PbGa₂O₄ [Ama2, #40] (temperature: 200) was studied in Boltzmann equation in r2SCAN, where its direction-averaged lattice contribution to the thermal conductivity at 200 K from Boltzmann transport theory at the r2SCAN level equals 1.56 W/m-K.